IGZO (InGaZnO4) (P2/m, monoclinic), complex of a vacancy on the Zn sublattice and Ga-site Sn, Ga and Zn ordered in rows, charge 0, spin 1/2, about C1 symmetry, nucleus: In with 6 O at 2.13 to 2.21 Å, 2.2 Å from the atom with the most spin by DD-PBE0 on HSE06 geometries (remark: this charge is never the stable one) => indium-115 quadrupole coupling constant eQV_zz/h 145 MHz, atomic spin population (Voronoi partitioning) -0.006 electrons
NH3 on α-cristobalite SiO2(101) with 2.4 trimethylsiloxy and 2.4 OH groups per nm², 0.61 intact molecules per nm² by r²SCAN+rVV10 (remark: not checked against measurements; one of several forms of this termination) => ΔE_ads (negative means binding) -0.77 eV